HSE06 run on rhombohedral ScAlN₂ (scandium aluminum nitride) (R-3m, No. 166), at 12 gigapascals finished: computed VBM–CBM gap = 1.76 eV
HSE03 run on NiAs-type SnCu (P6₃/mmc, No. 194), biaxial ε_∥ = -1.2%, (10-10) plane finished: computed VBM–CBM gap = 0.00 eV
DD-RSH-CAM run on tetragonal Ba₂LuO₃Cl (P4/nmm, No. 129) finished: computed VBM–CBM gap = 6.44 eV
HSE06 run on GaAs (gallium arsenide) finished: computed VBM–CBM gap = 1.27 eV; vs measured: band gap 1.42 eV (300 K, bulk)